{"compound": "triclinic Sb6S2Se3Te4", "space_group": "P1, triclinic", "system": "point defect Vac_{Se}^{0} (site 2 of 3), 30-atom host supercell", "method": "rev-vdW-DF2", "average displacement of first-nearest-neighbor atoms away from the defect site [angstrom]": -0.133, "max. displacement of host atoms [angstrom]": 0.334}
{"compound": "ScInAlN3", "space_group": "P3m1", "system": "neutral Sc-on-In antisite (site 1 of 2), 36-atom cell", "method": "GGA-PBEsol", "average displacement of first-nearest-neighbor atoms away from the defect site [angstrom]": -0.056, "max. displacement of host atoms [angstrom]": 0.059}
{"compound": "monoclinic Mg3CdZn3O7", "space_group": "Cm, monoclinic", "system": "point defect Vac_{Zn}^{0} (site 3 of 3), 28-atom host supercell", "method": "r²SCAN", "average displacement of first-nearest-neighbor atoms away from the defect site [angstrom]": 0.312, "max. displacement of host atoms [angstrom]": 0.367}
{"compound": "La2Ir4GaSi3", "space_group": "P-4m2", "system": "neutral Ir vacancy (site 2 of 3), 30-atom cell", "method": "r²SCAN", "average displacement of first-nearest-neighbor atoms away from the defect site [angstrom]": -0.040, "max. displacement of host atoms [angstrom]": 0.129}
{"compound": "Sr2Rh4Sn3Sb", "space_group": "P-4m2", "system": "neutral Sb-on-Rh antisite (site 2 of 3), 30-atom cell", "method": "r²SCAN", "average displacement of first-nearest-neighbor atoms away from the defect site [angstrom]": 0.199, "max. displacement of host atoms [angstrom]": 0.521}
{"compound": "monoclinic InGaAlSb3", "space_group": "Cm, monoclinic", "system": "point defect Vac_{Sb}^{0} (next to 1 Al, 1 Ga and 2 In), 36-atom host supercell", "method": "r²SCAN", "average displacement of first-nearest-neighbor atoms away from the defect site [angstrom]": -0.226, "max. displacement of host atoms [angstrom]": 0.679}
{"compound": "Ge4Si3C3", "space_group": "Cm", "system": "neutral Ge vacancy (next to 1 Ge and 3 Si), 30-atom cell", "method": "r²SCAN", "remark": "doubtful: the cell's symmetry or starting geometry may have kept it from a lower structure", "average displacement of first-nearest-neighbor atoms away from the defect site [angstrom]": -0.461, "max. displacement of host atoms [angstrom]": 1.000}
{"compound": "MnPdO4", "space_group": "C2/m", "system": "neutral Pd-on-Mn antisite, 36-atom cell", "method": "r2SCAN+rVV10", "remark": "not the ground state", "average displacement of first-nearest-neighbor atoms away from the defect site [angstrom]": 0.083, "max. displacement of host atoms [angstrom]": 0.087}
{"compound": "rhombohedral Cd4Zn3S4Se3", "space_group": "R3m, rhombohedral", "system": "point defect Vac_{Cd}^{0} (site 1 of 4), 42-atom host supercell", "method": "r²SCAN", "average displacement of first-nearest-neighbor atoms away from the defect site [angstrom]": -0.111, "max. displacement of host atoms [angstrom]": 0.194}
{"compound": "tetragonal CaMgP", "space_group": "I4/mmm, tetragonal", "system": "point defect Vac_{Ca}^{0}, 30-atom host supercell", "method": "r²SCAN", "average displacement of first-nearest-neighbor atoms away from the defect site [angstrom]": 0.007, "max. displacement of host atoms [angstrom]": 0.132}
{"compound": "In2PAs", "space_group": "Cm", "system": "neutral As vacancy (site 3 of 4), 32-atom cell", "method": "r²SCAN", "average displacement of first-nearest-neighbor atoms away from the defect site [angstrom]": -0.226, "max. displacement of host atoms [angstrom]": 0.689}
{"compound": "triclinic ordered GaP0.875As0.125", "space_group": "P1, triclinic", "system": "point defect Vac_{Ga}^{0} (site 5 of 8), 32-atom host supercell", "method": "r²SCAN", "average displacement of first-nearest-neighbor atoms away from the defect site [angstrom]": -0.067, "max. displacement of host atoms [angstrom]": 0.114}
{"compound": "GaAl3N3P", "space_group": "Amm2", "system": "neutral P vacancy, 64-atom cell", "method": "r²SCAN", "average displacement of first-nearest-neighbor atoms away from the defect site [angstrom]": -0.260, "max. displacement of host atoms [angstrom]": 0.419}
{"compound": "orthorhombic B4N3P", "space_group": "Amm2, orthorhombic", "system": "point defect Vac_{P}^{0}, 64-atom host supercell", "method": "r²SCAN", "average displacement of first-nearest-neighbor atoms away from the defect site [angstrom]": -0.170, "max. displacement of host atoms [angstrom]": 0.434}
{"compound": "monoclinic TlAlF4", "space_group": "C2/c, monoclinic", "system": "point defect Vac_{F}^{0} (2-fold site), 24-atom host supercell", "method": "r²SCAN", "average displacement of first-nearest-neighbor atoms away from the defect site [angstrom]": 0.001, "max. displacement of host atoms [angstrom]": 0.225}
{"compound": "monoclinic BaScAsO5", "space_group": "C2/c, monoclinic", "system": "point defect Vac_{O}^{0} (site 2 of 3), 32-atom host supercell", "method": "HSE", "average displacement of first-nearest-neighbor atoms away from the defect site [angstrom]": -0.084, "max. displacement of host atoms [angstrom]": 0.234}
{"compound": "Ca2IrRh3", "space_group": "R-3m", "system": "neutral Rh-on-Ir antisite, 24-atom cell", "method": "r²SCAN", "average displacement of first-nearest-neighbor atoms away from the defect site [angstrom]": 0.022, "max. displacement of host atoms [angstrom]": 0.049}
{"compound": "trigonal Cd3Zn3S2Se4", "space_group": "P3m1, trigonal", "system": "point defect Vac_{S}^{0} (next to 4 Cd), 48-atom host supercell", "method": "HSE", "average displacement of first-nearest-neighbor atoms away from the defect site [angstrom]": -0.330, "max. displacement of host atoms [angstrom]": 0.716}
{"compound": "double perovskite Ca2FeSbO6", "system": "point defect Sb_{Fe}^{0}, 40-atom host supercell", "method": "r²SCAN", "remark": "not the ground state", "average displacement of first-nearest-neighbor atoms away from the defect site [angstrom]": -0.046, "max. displacement of host atoms [angstrom]": 0.139}
{"compound": "orthorhombic Sc4PdGa3", "space_group": "Pmm2, orthorhombic", "system": "point defect Vac_{Pd}^{0}, 32-atom host supercell", "method": "r²SCAN", "average displacement of first-nearest-neighbor atoms away from the defect site [angstrom]": 0.003, "max. displacement of host atoms [angstrom]": 0.073}
{"compound": "monoclinic Hg3Zn5S4Te4", "space_group": "Pm, monoclinic", "system": "point defect Vac_{Te}^{0} (site 1 of 4), 32-atom host supercell", "method": "r²SCAN", "average displacement of first-nearest-neighbor atoms away from the defect site [angstrom]": -0.324, "max. displacement of host atoms [angstrom]": 2.347}
{"compound": "trigonal MgCd3Hg2Te6", "space_group": "P3m1, trigonal", "system": "point defect Vac_{Cd}^{0} (site 1 of 3), 36-atom host supercell", "method": "r²SCAN", "average displacement of first-nearest-neighbor atoms away from the defect site [angstrom]": -0.219, "max. displacement of host atoms [angstrom]": 0.302}
{"compound": "Pd3Al", "space_group": "P4/mbm", "system": "neutral Al-on-Pd antisite (12-fold site), 32-atom cell", "method": "r²SCAN", "average displacement of first-nearest-neighbor atoms away from the defect site [angstrom]": -0.036, "max. displacement of host atoms [angstrom]": 0.172}
{"compound": "monoclinic UPb2TeO8", "space_group": "P2_1/c, monoclinic", "system": "point defect Vac_{O}^{0} (site 4 of 4), 24-atom host supercell", "method": "HSE", "average displacement of first-nearest-neighbor atoms away from the defect site [angstrom]": -0.079, "max. displacement of host atoms [angstrom]": 0.448}
{"compound": "Ti5Te8", "space_group": "C2/m", "system": "neutral Te vacancy (site 1 of 3), 26-atom cell", "method": "r²SCAN", "average displacement of first-nearest-neighbor atoms away from the defect site [angstrom]": 0.399, "max. displacement of host atoms [angstrom]": 0.436}
{"compound": "rhombohedral AlBAs2", "space_group": "R3m, rhombohedral", "system": "point defect As_{Al}^{0} (site 2 of 2), 72-atom host supercell", "method": "r²SCAN", "average displacement of first-nearest-neighbor atoms away from the defect site [angstrom]": 0.145, "max. displacement of host atoms [angstrom]": 0.404}
{"compound": "monoclinic In5Te6", "space_group": "C2/m, monoclinic", "system": "point defect Vac_{Te}^{0} (site 1 of 2), 33-atom host supercell", "method": "r²SCAN", "average displacement of first-nearest-neighbor atoms away from the defect site [angstrom]": 0.215, "max. displacement of host atoms [angstrom]": 0.277}
{"compound": "tetragonal ordered Ba0.0625Sr0.9375", "space_group": "P4/mmm, tetragonal", "system": "point defect Vac_{Sr}^{0} (site 1 of 7), 32-atom host supercell", "method": "r²SCAN", "average displacement of first-nearest-neighbor atoms away from the defect site [angstrom]": -0.034, "max. displacement of host atoms [angstrom]": 0.071}
{"compound": "tetragonal Au5Zn4Ge", "space_group": "P4/mmm, tetragonal", "system": "point defect Vac_{Au}^{0} (site 1 of 3), 40-atom host supercell", "method": "r²SCAN", "average displacement of first-nearest-neighbor atoms away from the defect site [angstrom]": -0.099, "max. displacement of host atoms [angstrom]": 0.168}
{"compound": "glaserite-type K3NaMo2O8", "space_group": "P-3m1, trigonal", "system": "point defect Vac_{O}^{0} (2-fold site), 42-atom host supercell", "method": "HSE", "average displacement of first-nearest-neighbor atoms away from the defect site [angstrom]": 0.066, "max. displacement of host atoms [angstrom]": 0.309}
{"compound": "cubic LiHfPtAl", "space_group": "F-43m, cubic", "system": "point defect Vac_{Li}^{0}, 32-atom host supercell", "method": "r²SCAN", "average displacement of first-nearest-neighbor atoms away from the defect site [angstrom]": -0.058, "max. displacement of host atoms [angstrom]": 0.103}
{"compound": "tetragonal InAl3As2Sb2", "space_group": "P-4m2, tetragonal", "system": "point defect Vac_{As}^{0}, 32-atom host supercell", "method": "r²SCAN", "average displacement of first-nearest-neighbor atoms away from the defect site [angstrom]": -0.243, "max. displacement of host atoms [angstrom]": 0.532}